trigonal NbMnAs2 (space group P-3m1), +2% biaxial (0001) strain at constant perpendicular cell length | LDA | magnetization M: 0.57 μ_B/atom
trigonal Ni2PtPdCo2 (space group P3m1), uniaxial strain ε = +0.8% along [0001] | r2SCAN+rVV10 | magnetization M: 1.00 μ_B/atom
Fe3Ni (space group Pm-3m), on the lattice of Fe3Pd | GGA-PBE | magnetization M: 2.18 μ_B/atom
trigonal Sn2VS3Se3 (space group P3m1) | HSE06 | magnetization M: 0.11 μ_B/atom